First-principles data

At the r2SCAN level, an O atom (bonded to 4 Zn; to 3 Zn without the defect; 2.55 Å from the defect) at an O vacancy holding one H (charge -1; as H on metal; the missing O was bonded to 1 In and 3 Zn; nearest metals Zn at 1.5 Å, Zn at 1.8 Å, In at 2.0 Å, Zn at 2.5 Å and Zn at 3.1 Å) in In-Zn-O in the amorphous phase (In:Zn at. ratio 1:3) (remark: such values missed their lab check; a learned potential made the glass; it may ionize in a larger cell; metals trap two of the electrons, and in HSE06 such forms are almost never as stable as charge +1) shows a quadrupole coupling C_Q of ¹⁷O of 3.94 MHz and a field-gradient asymmetry η of 0.39.
According to LAK on r2SCAN geometries, an O atom (bonded to 1 In, 1 Ga and 2 Zn; 3.79 Å from the defect) at an O vacancy (charge +2; the missing O was bonded to 2 In and 2 Zn; nearest metals Zn at 2.0 Å, In at 2.4 Å, In at 2.4 Å, Zn at 3.0 Å and Ga at 3.4 Å) in amorphous In-Ga-Zn oxide (In:Ga:Zn = 1:1:2) (remark: such values missed their lab check; a learned potential made the glass; includes a lasting rearrangement of the glass; the sign means little, as η is near 1) has a quadrupole coupling C_Q of ¹⁷O of 3.54 MHz.
At the LC-ωPBE level, an As• defect bonded to one each of Al, Ga and In near the Al₂O₃/In₀.₅Ga₀.₅As(001) (As-terminated) interface (1.1 Å into the In0.5Ga0.5As from interface 1, the upper As-terminated (001) face of In0.5Ga0.5As against Al2O3, total charge 0, reaction: As• + H2 → As-H + H) (remark: one path at one site in one model; the released atom ends up bonded, not free; more than one step, with one saddle converged; not checked against measurements) shows an energy of the transition state relative to the neutral dangling bond alone and H2 in the gas of 1.36 eV.
At the r2SCAN level, a freestanding 1.23-nm-diameter nanowire oriented along the [100] direction of iridium (Fm3̄m, #225) (32 atoms per repeat, 300 K, current along the wire) (remark: not checked against measurements) shows a ballistic conductance of 15.2 G₀, a ballistic conductance per cross-sectional area of 0.993 ×10¹⁵ S/m², a ratio to the bulk's ballistic conductance per area of 0.491 and a ratio to the bulk's conductivity (at the same constant relaxation time) of 0.236.
At the r2SCAN level, the hcp Ti (314̄2) twin boundary (remark: this method missed its lab check; may depend on the cell's size) shows a grain boundary energy of 0.703 J/m² and an excess volume per area of 0.12 Å.
At the transition-state theory on HSE06-D3(BJ)//r2SCAN+rVV10 level, the reaction OH* + tBuCOOH → O2CtBu* + H2O (tBuCOOH = pivalic acid) on a-HfO₂ (6.7 OH/nm²) (1.19 nm² cell, gas at 10 Pa) (remark: r2SCAN+rVV10 missed its lab check on sticking probabilities; an upper limit; no saddle was found; one patch of a glass that a learned potential made; with estimated vibrations) shows a log10 of the reaction probability per collision (250 °C) of 0.0.
At the r2SCAN on HSE06 geometries level, Niᵢ in 4H-carborundum (4H polytype, charge +1, spin 1/2, about Cs symmetry, nucleus: Ni with 4 C at 1.90 to 2.07 Å and 6 Si at 2.22 to 2.37 Å, part of the defect and with the most spin) shows a net spin on the atom (in its Voronoi cell) of 0.443 electrons.
At the B3LYP-D4/C-PCM level, the aqueous Si(SiH₃)₃–Cl + F⁻ reaction (Si–Cl scission, cluster model of Si after halogen etching) (2 further explicit waters, etchant at 1 mol/L, associative path) (remark: this method missed its lab check; rough, as its top isn't a saddle) shows a Gibbs energy rise at 25 °C (between the two points that set ωB97M-V's barrier) of 32.8 kJ/mol.